Si (space group Fd-3m, cubic), (100) biaxial tension, equal in-plane strains, zero out-of-plane normal stress by r²SCAN -> normal stress σ along the in-plane [010] direction at the highest point of the stress-strain curve (σ > 0 in tension) 17.0 GPa, in-plane normal stress σ ⊥ [010] at σ_max (+ for tension) 17.0 GPa, min. Si-Si distance at max. stress (neighbors defined at zero strain) 2.52 angstrom, length of the longest original Si–Si bond at the stress maximum 2.52 angstrom
Ge (space group Fd-3m, cubic), under uniaxial strain perpendicular to (100), in-plane lattice parameters fixed by r²SCAN -> normal stress σ along the in-plane [010] direction at the highest point of the stress-strain curve (σ > 0 in tension) 3.77 GPa, in-plane normal stress σ ⊥ [010] at σ_max (+ for tension) 3.77 GPa, min. Ge-Ge distance at max. stress (neighbors defined at zero strain) 2.73 angstrom, length of the longest original Ge–Ge bond at the stress maximum 2.73 angstrom
Al2O3 (space group R-3c), corundum-type structure, in uniaxial strain normal to (0001), lateral lattice held by r²SCAN (remark: past the first instability in r2SCAN) -> normal stress σ along the in-plane [2-1-10] direction at the highest point of the stress-strain curve (σ > 0 in tension) 7.75 GPa, in-plane normal stress σ ⊥ [2-1-10] at σ_max (+ for tension) 7.75 GPa, shortest Al–O bond length at peak stress among bonds present in the unstrained crystal 1.89 angstrom, maximum Al–O bond length at peak stress (bonds as defined in the unstrained crystal) 2.19 angstrom
C (space group Fd-3m), in uniaxial strain normal to (111), lateral lattice held by r²SCAN -> normal stress σ along the in-plane [1-10] direction at the highest point of the stress-strain curve (σ > 0 in tension) 5.62 GPa, in-plane normal stress σ ⊥ [1-10] at σ_max (+ for tension) 5.62 GPa, min. C-C distance at max. stress (neighbors defined at zero strain) 1.54 angstrom, length of the longest original C–C bond at the stress maximum 1.80 angstrom
NiAl (space group Pm-3m, cubic), (110) biaxial tension, equal in-plane strains, zero out-of-plane normal stress by r²SCAN -> normal stress σ along the in-plane [001] direction at the highest point of the stress-strain curve (σ > 0 in tension) 13.6 GPa, in-plane normal stress σ ⊥ [001] at σ_max (+ for tension) 27.7 GPa, min. Ni-Ni distance at max. stress (neighbors defined at zero strain) 2.92 angstrom, length of the longest original Ni–Ni bond at the stress maximum 3.20 angstrom, min. Al-Al distance at max. stress (neighbors defined at zero strain) 2.92 angstrom, length of the longest original Al–Al bond at the stress maximum 3.20 angstrom
Rh (space group Fm-3m), in biaxial tension in (110), equal strains in the plane, free along its normal by r²SCAN (remark: run without spin, though a magnetic state lies lower at the highest stress; past the first instability in r2SCAN) -> normal stress σ along the in-plane [001] direction at the highest point of the stress-strain curve (σ > 0 in tension) 36.7 GPa, in-plane normal stress σ ⊥ [001] at σ_max (+ for tension) 37.7 GPa, min. Rh-Rh distance at max. stress (neighbors defined at zero strain) 2.52 angstrom, length of the longest original Rh–Rh bond at the stress maximum 3.06 angstrom
RuAl (space group Pm-3m, cubic), under uniaxial strain perpendicular to (110), in-plane lattice parameters fixed by r²SCAN (remark: run without spin, though a magnetic state lies lower at the highest stress; past the first instability in r2SCAN) -> normal stress σ along the in-plane [001] direction at the highest point of the stress-strain curve (σ > 0 in tension) 15.3 GPa, in-plane normal stress σ ⊥ [001] at σ_max (+ for tension) 15.6 GPa, shortest Ru–Al bond length at peak stress among bonds present in the unstrained crystal 2.58 angstrom, maximum Ru–Al bond length at peak stress (bonds as defined in the unstrained crystal) 3.01 angstrom, min. Ru-Ru distance at max. stress (neighbors defined at zero strain) 2.98 angstrom, length of the longest original Ru–Ru bond at the stress maximum 3.36 angstrom